First-principles data

Compound, Space group, Case, Functional, Remark, Highest zone-center phonon [cm-1]
InSiTe3, P-31m, +2.4% biaxial strain in the (0001) plane, MACE-MPA-0+D3(BJ) (machine-learned potential), without LO-TO splitting, 486